Computed values

| Compound | Symmetry | System | observed | Theory | Elastic Debye temperature [K] |
|---|---|---|---|---|---|
| dhcp Al | - | initial space group P63/mmc | Al (Fm-3m): Debye temperature = 426 K (calorimetric) | DFT-PBE | 443.3 |
| B4N3P | Pmm2 | - | - | PET-MAD-S 1.6 (machine-learned potential) | 1498 |
| AlP | R-3m | - | AlP (F-43m): Debye temperature = 687 K (300 K) | DFT-PBEsol | 510.6 |
| 4H-Ge | P63/mmc | - | Ge (phase not stated): Debye temperature = 374 K (listed as high-temperature value) | DFT-r2SCAN | 374.6 |